Computed values

- Ti2AlC (#194), nitrogen trapped by the aluminum vacancy, N next to 2 Al and 2 Ti: r²SCAN N vibrational energy ħω (lowest of three modes, frozen host lattice) 40 meV, second-lowest of the three local vibrational mode energies of N (host atoms fixed) 49 meV, highest N vibrational frequency ħω in the rigid-lattice approximation 65 meV